Ba2Sb in Fm-3m; LDA; formation energy -0.9 eV/atom